crystal & space group & case & functional & remark & result \\
\hline
Cr$_{2}$V & Fd-3m, cubic & - & r2SCAN & - & lattice constant a 6.665 angstrom; crystal density 6.952 g/cc; average nearest-neighbor distance 2.492 angstrom \\
Ir$_{2}$NbRh & P4/mmm, tetragonal & - & SevenNet-l3i5 (machine-learned potential) & - & C$_{44}$ 106.0 GPa; Poisson's ratio from the Hill-averaged bulk and shear moduli 0.360; polycrystalline longitudinal elastic wave velocity v$_{l}$ 5.051 km s⁻¹; transverse sound velocity v$_{t}$ of the polycrystalline aggregate 2.360 km s⁻¹; Debye temperature from elastic constants 319.8 K \\
IrPt$_{2}$Zn & Cmmm, orthorhombic & - & rSCAN & - & near-Fermi-level density of states (DOS, window half-width ≈ 0.2 eV) 0.672 states/eV per atom; mean Fermi velocity ⟨v$_{F}$⟩ 5.702 10⁵ m/s \\
SrPtTe & I41md & on the lattice of BaPtTe & r2SCAN & without LO-TO splitting & ω$_{max}$(Γ) 154 cm^-1 \\
CuH$_{2}$K & C2/m, monoclinic & - & PET-OMAD-S (machine-learned potential) & without LO-TO splitting & ω$_{max}$(Γ) 1372 cm^-1 \\
PbFCl-type BaClF & - & - & r2SCAN & without LO-TO splitting & ω$_{max}$(Γ) 284 cm^-1 \\
AlGaGe$_{2}$Pt$_{2}$ & P-4m2, tetragonal & - & HSE06 & doubtful & near-Fermi-level density of states (DOS, window half-width ≈ 0.4 eV) 0.310 states/eV per atom \\
AgGaP$_{2}$SSe$_{5}$ & P1, triclinic & - & r2SCAN+D3(BJ) & - & average electron effective mass 0.24 m_e \\
Mo$_{2}$S$_{8}$WZr & P-6m2, hexagonal & - & r2SCAN & doubtful: it includes the strain energy of another functional's geometry & heat of formation -1.05 eV atom⁻¹ \\
Se$_{4}$Sn$_{2}$Te$_{2}$Zr & P3m1, trigonal & biaxially strained by -0.75% in the (0001) plane & r2SCAN+rVV10 & - & near-Fermi-level density of states (DOS, window half-width ≈ 0.2 eV) 0.155 states/eV per atom \\
AgAl$_{6}$Ca & P4/mmm, tetragonal & - & PBEsol+D3(BJ) & - & near-Fermi-level density of states (DOS, window half-width ≈ 0.2 eV) 0.225 states/eV per atom \\
AuCaSr$_{2}$ & P4mm, tetragonal & - & HSE06 & doubtful & mean Fermi velocity ⟨v$_{F}$⟩ 3.392 10⁵ m/s \\